Calculated properties

crystal & space group & functional & lattice parameter a [Å] & lattice parameter b [Å] & unit-cell edge length c [Å] \\
\hline
Zr6C5 & C2/m, No. 12 & DFT-r2SCAN & 5.786 & 10.00 & 5.785 \\